CSe2 (P42/mnm), at 2 GPa, started as P41212 by PBEsol (remark: doubtful: it includes the strain energy of another functional's geometry) => enthalpy difference with respect to the P42/mnm structure -2.20 meV/atom